{"compound": "intermetallic Ti2Cu(103)", "space_group": "I4/mmm, no. 139", "system": "slab: large", "method": "RPBE", "ΔE_H (RPBE) [eV]": -1.03}
{"compound": "NaNbO2 (sodium niobium oxide)", "space_group": "P63/mmc, no. 194", "method": "r2SCAN, without spin-orbit coupling, over all directions", "effective mass of electrons [mₑ]": 1.56}
{"compound": "intermetallic Fe5Pd", "space_group": "Cmmm, no. 65", "method": "DFT-r2SCAN", "mean formation energy of a set of vacancies [eV]": 1.73}
{"compound": "NaGdTiO4", "space_group": "Pbcm", "method": "DFT-HSE06", "calculated bandgap energy [eV]": 4.23}
{"compound": "BaNd2ZnO5 (barium neodymium zinc oxide)", "space_group": "I4/mcm, no. 140", "method": "a search for surface states (r2SCAN)", "remark": "may differ on a face or cut of like energy; 4f levels left out", "calculated band gap narrowing due to unoccupied surface states [eV]": 0.00, "calculated extension of filled surface states into the gap from the valence band edge [eV]": 0.00, "calculated total in-gap energy width of surface states [eV]": 0.00}
{"compound": "La28Pd11Pt", "space_group": "Cm", "method": "DFT-r2SCAN", "remark": "the magnetic order is undecided", "maximum on-site magnetic moment [μB]": 0.11, "saturation magnetization [T]": 0.00, "modulus of the electron spin polarization P(EF) [%]": 0.00}
{"compound": "Mg2InSbO6", "space_group": "R3, no. 146", "method": "G0W0 from r2SCAN, before the exciton", "calculated Eg (G0W0, no excitonic correction) [eV]": 4.77}
{"compound": "intermetallic BaAgInSn2", "space_group": "I4mm, no. 107", "method": "DFT-r2SCAN", "magnetization M [μB per atom]": 0.00}
{"compound": "molybdenum(IV) sulfide (MoS2)", "space_group": "P-6m2, no. 187", "method": "rev-vdW-DF2", "magnetization M [μB per atom]": 0.00}
{"compound": "spinel CdAl2O4", "space_group": "Fd-3m", "system": "(331) surface", "method": "DFT-r2SCAN", "remark": "may be polar", "surface energy σ [J/m2]": 1.62}
{"compound": "In2SnTe (indium tin telluride)", "space_group": "I-42d, no. 122", "system": "point defect Na_In", "method": "r2SCAN+rVV10, against HSE06's band edges", "defect acceptor level above the valence band edge [eV]": 0.10, "trap depth of the deepest defect level, relative to the nearest band edge [eV]": 0.10}
{"compound": "Cu3ZnV4O14 (copper zinc vanadium oxide)", "space_group": "P1, no. 1", "method": "r2SCAN+U", "ρ_calc [g/cm³]": 3.87, "decomposition energy (negative if stable) [meV per atom]": 1}